Calculated properties

r2SCAN predicts that Ra(OH)₂·H₂O (No. 11) has a computed minimum direct band gap of 4.56 eV and a computed SOC-corrected band gap of 4.52 eV.
r2SCAN gives CoAu2Sn4 (C2/m) a product of resistivity and electron mean free path along the least favourable axis of 23.6 ×10⁻¹⁶ Ω m² and a current spin polarisation P of 32 %.
r2SCAN+rVV10 predicts that ZnInF₅·7H₂O (No. 2) has a ΔEf of -1.50 eV/atom.
r2SCAN+rVV10 gives C₆H₉F₆NdO₉ (No. 2) a hole effective mass at 4° from the a* axis of 14 m_0 and a hole effective mass mh* at 2° from [001] of 24 m_0.
r2SCAN predicts that ZnPt₈Rh₂ (No. 12) has a volume per atom of 14.8 Å3/atom.
r2SCAN predicts that Sr₂TiO₉P₂ (No. 9) has an average Bader volume of Sr of 16.2 Å^3, an average Bader volume of Ti of 7.0 Å^3, an average Bader volume of P of 2.7 Å^3 and an average Bader volume of O of 14.0 Å^3.
r2SCAN shifted to the HSE06 gap gives Rb₃SrP₂O₈ (No. 12) a computed E_onset − Eg of 0.01 eV, a direct optical absorption onset E_onset at 10 μm⁻¹ of 1.21 eV, a direct-transition absorption coefficient α(589 nm) of 0.00 per μm and a maximum theoretical PV efficiency for a 0.5-micrometer-thick absorber (direct absorption only) of 20.8 %.
r2SCAN predicts that Au₃PdMn₂ (No. 65) has a density of states at the Fermi level with spin-orbit coupling of 0.41 per eV per atom.